derived from AMSET without the carriers' screening of phonons (r2SCAN's bands fitted to HSE06's, with spin-orbit coupling), and from the phonons' Boltzmann equation (r2SCAN+rVV10) run on Ca3PbSe4 (Pm-3m) finished: peak figure of merit with electrons at 600 K for the lattice scaled from 300 K = 0.0313
derived from AMSET without the carriers' screening of phonons (r2SCAN's bands fitted to HSE06's, with spin-orbit coupling), and from the phonons' Boltzmann equation (r2SCAN) run on half-Heusler GaLiSi finished: peak figure of merit with electrons at 600 K for the lattice scaled from 300 K = 0.513
derived from AMSET without the carriers' screening of phonons (r2SCAN's bands fitted to HSE06's, with spin-orbit coupling), and from the phonons' Boltzmann equation (r2SCAN) run on GeSiS4 (I-4) finished: peak figure of merit with electrons at 600 K for the lattice scaled from 300 K = 0.0477
derived from AMSET without the carriers' screening of phonons (r2SCAN's bands fitted to HSE06's, with spin-orbit coupling), and from the phonons' Boltzmann equation (r2SCAN) run on BaLaCuS3 (Pnma) finished: peak figure of merit with electrons at 600 K for the lattice scaled from 300 K = 0.173